Simulation summary

Crystal, Space group, Method, Remark, Result
BiK4SbZn, R3m, PET-OMAD-S (machine-learned potential), -, Hill shear modulus 5.70 GPa; Young's modulus (Voigt–Reuss–Hill average) 14.83 GPa; ω_max(Γ) of the simulation cell 269.8 cm-1; mixing energy relative to K4ZnSb2 and K4ZnBi2 in the R-3m structure 0.156 meV/atom; ν_H 0.300
Hf2RuZn, Fm-3m, SevenNet-l3i5 (machine-learned potential), -, Hill shear modulus 17.01 GPa; Young's modulus (Voigt–Reuss–Hill average) 49.07 GPa; elastic tensor component C11 153.9 GPa; elastic tensor component C12 135.8 GPa; elastic tensor component C44 25.97 GPa; ν_H 0.442
ordered InP0.25As0.25Sb0.5, Pmm2, PBEsol, -, Hill shear modulus 23.20 GPa; Young's modulus (Voigt–Reuss–Hill average) 60.38 GPa; ν_H 0.301; Vickers hardness (empirical model) 3.504 GPa; longitudinal acoustic velocity (polycrystalline average) 3.851 km/s; transverse sound velocity v_t of the polycrystalline aggregate 2.054 km/s
AlLa2LuS6, R3, MACE-MPA-0 (machine-learned potential), -, Hill shear modulus 25.03 GPa; Young's modulus (Voigt–Reuss–Hill average) 66.06 GPa; elastic tensor component C11 112.2 GPa; elastic tensor component C12 66.06 GPa; elastic tensor component C13 40.62 GPa; elastic tensor component C33 65.50 GPa
YScS2, P4/mmm, PET-OMAD-S (machine-learned potential), -, Hill shear modulus 46.18 GPa; Young's modulus (Voigt–Reuss–Hill average) 119.8 GPa; ω_max(Γ) of the simulation cell 348.2 cm-1; mixing energy relative to ScS and YS in the Fm-3m structure 38.93 meV/atom; ν_H 0.298; longitudinal acoustic velocity (polycrystalline average) 6.065 km/s
AgBr4LiZn, I-4, SevenNet-l3i5 (machine-learned potential), -, Hill shear modulus 4.28 GPa; Young's modulus (Voigt–Reuss–Hill average) 11.43 GPa; elastic tensor component C11 15.60 GPa; elastic tensor component C12 12.46 GPa; elastic tensor component C13 8.57 GPa; elastic tensor component C33 15.07 GPa
Ba4O10Sn3, I4/mmm, rigid-ion Morse (force field), -, Hill shear modulus 64.60 GPa; Young's modulus (Voigt–Reuss–Hill average) 165.5 GPa; elastic tensor component C11 229.3 GPa; elastic tensor component C12 78.96 GPa; elastic tensor component C13 75.01 GPa; elastic tensor component C33 218.2 GPa
C3HfTi2, P3m1, MACE-MPA-0 (machine-learned potential), doubtful, Hill shear modulus 101.2 GPa; Young's modulus (Voigt–Reuss–Hill average) 264.4 GPa; ν_H 0.306
NaPSr, P4/nmm, PET-OMat-S (machine-learned potential), -, Hill shear modulus 11.45 GPa; Young's modulus (Voigt–Reuss–Hill average) 29.54 GPa; elastic tensor component C11 57.73 GPa; elastic tensor component C12 2.34 GPa; elastic tensor component C13 12.53 GPa; elastic tensor component C33 41.48 GPa
ordered Cd0.2Hg0.8S, I-4, PBEsol, -, Hill shear modulus 15.97 GPa; Young's modulus (Voigt–Reuss–Hill average) 44.04 GPa; elastic tensor component C11 77.51 GPa; elastic tensor component C12 49.06 GPa; elastic tensor component C13 54.86 GPa; elastic tensor component C33 71.63 GPa
CoRuSc2, P4/mmm, PET-OMAD-S (machine-learned potential), -, Hill shear modulus 56.67 GPa; Young's modulus (Voigt–Reuss–Hill average) 148.6 GPa; elastic tensor component C11 230.4 GPa; elastic tensor component C12 85.57 GPa; elastic tensor component C13 78.77 GPa; elastic tensor component C33 233.0 GPa
Bi2Sb2SSeTe4, Cm, SevenNet-0+D3(BJ) (machine-learned potential), -, Hill shear modulus 10.96 GPa; Young's modulus (Voigt–Reuss–Hill average) 30.13 GPa; ω_max(Γ) of the simulation cell 207.0 cm-1; mixing energy relative to Sb4SSeTe4 and Bi4SSeTe4 in the Cm structure -0.824 meV/atom; ν_H 0.375
ordered AlAs0.8Sb0.2, I-4, GFN1-xTB (tight binding), -, Hill shear modulus 25.99 GPa; Young's modulus (Voigt–Reuss–Hill average) 69.18 GPa; elastic tensor component C11 96.77 GPa; elastic tensor component C12 50.27 GPa; elastic tensor component C13 57.43 GPa; elastic tensor component C33 89.25 GPa
Zr2SiGeO8, I-4m2, PBEsol, -, Hill shear modulus 91.96 GPa; Young's modulus (Voigt–Reuss–Hill average) 241.1 GPa; ω_max(Γ) of the simulation cell 960.5 cm-1; mixing energy relative to ZrSiO4 and ZrGeO4 in the I41/amd structure 6.253 meV/atom; ν_H 0.311; longitudinal acoustic velocity (polycrystalline average) 8.168 km/s
MgPd2Zr, P63/mmc, PET-OMAD-S (machine-learned potential), -, Hill shear modulus 39.13 GPa; Young's modulus (Voigt–Reuss–Hill average) 106.3 GPa; elastic tensor component C11 177.8 GPa; elastic tensor component C12 89.75 GPa; elastic tensor component C13 94.01 GPa; elastic tensor component C33 218.8 GPa
ordered Zn0.25Cd0.75S0.25Se0.5Te0.25, Amm2, Stillinger-Weber (force field), -, Hill shear modulus 29.30 GPa; Young's modulus (Voigt–Reuss–Hill average) 75.18 GPa; ω_max(Γ) of the simulation cell 390.8 cm-1; mixing energy relative to Cd4SSe2Te and Zn4SSe2Te in the Amm2 structure 42.35 meV/atom; ν_H 0.283; longitudinal acoustic velocity (polycrystalline average) 4.178 km/s